Computed values

Calculations on substitutional Y on the Ga site at a pure-edge threading dislocation (b = a) in GaN [P63mc] (Burgers vector 1/3⟨11-20⟩, line along [0001], glide plane (1-100), core structure: 5/7 ring, one defect per 10.4 Å of line) with r²SCAN yield a nearest-neighbour distance of Y in the bulk, charge state 0 of 2.18 Å, a Löwdin charge of Y in the bulk, charge state 0 of 1.07 e and a ΔV_rel (bulk, q = 0) of 11.4 Å^3.